Formula	Space group	Case	Theory	Remark	Result
tetragonal Rh₃Ni₂	I4/mmm, #139	Au(Rh) center (next to 4 Ni and 8 Rh), 1 in 15	PBEsol	-	D(E) averaged from about 0.4 eV below to about 0.4 eV above E_F 1.716 states/eV per atom
Ti5TaRu6	Immm	(001) surface, 6.5 Å film	r2SCAN	-	E_surf 2.7 J/m^2
TiIr2RhAl4	R-3m	-	PBEsol+DMFT	not the ground state	maximum PM-phase persistent d-shell moment 0.831 μB; max. instantaneous d moment 1.804 μB; quasiparticle mass enhancement 1/Z 1.497
monoclinic RbBS₃ (001)	P2₁/c, #14	11.2 Å film	HSE06	-	E_surf 0.3 J/m^2